DFT results

[DFT-r2SCAN] CeAg4Bi [No. 216]: net magnetic moment μ = 0.00 μB per atom
[r2SCAN+rVV10] CoFe2S6 [P21]: ρ = 4.91 g/cc, formation energy with respect to competing phases = 20 meV per atom, atomization energy per atom = 4.23 eV/atom, DOS at the Fermi level = 0.12 per eV per atom
[r2SCAN+rVV10] MoTe2 [P21/m]: ρ = 7.46 g/cc, formation energy with respect to competing phases = 15 meV per atom, atomization energy per atom = 3.96 eV/atom, DOS at the Fermi level = 0.21 per eV per atom; vs measured: density = 7.67 g/cm³ (β, monoclinic); MoTe2 (P63/mmc): cohesive energy = 4.05 eV per atom (heats of formation)
[DFT-HSE06] Rb2HfBr6 [No. 186]: theoretical min. direct gap = 4.28 eV